Simulation summary

La2Bi4Sn6O21 (Fdd2)
functional: HSE06 hybrid DFT
calculated band gap in the presence of spin-orbit coupling: 3.77 eV